Simulation summary

At the harmonic transition-state theory on r²SCAN+rVV10//rev-vdW-DF2 level, the reaction Ni(tmeda)Cl2* + SiI3* → Ni(tmeda)Cl* + SiClI3* on Ni/Si-terminated NiSi(010) (axes b < a < c) (tmeda: tetramethylethylenediamine) (remark: the same calculation in rev-vdW-DF2 missed its lab check on barriers; an adsorbate has partly split; the surface itself rearranges; a reactant or product has no intact minimum; further bonds break past the saddle) shows a log10 of the site-normalized forward rate constant in s⁻¹ at unit coverages, 200 °C of 9.4, a log10 of the site-normalized forward rate constant in s⁻¹ at unit coverages, 300 °C of 9.9 and a log10 of the site-normalized forward rate constant in s⁻¹ at unit coverages, 400 °C of 10.2.
According to harmonic transition-state theory on RPBE//rev-vdW-DF2, the reaction Si2H6* → 2 SiH3* on Ru/Si-terminated CsCl-type RuSi(110) precovered with 14.4 Si per nm² (0.97 nm² cell) (remark: the surface itself rearranges; the reactant is unbound in this method, so this means little) has a decadic logarithm of the forward rate coefficient in s⁻¹ at 200 °C of -1.9, a decadic logarithm of the forward rate coefficient in s⁻¹ at 300 °C of 0.5 and a decadic logarithm of the forward rate coefficient in s⁻¹ at 400 °C of 2.2.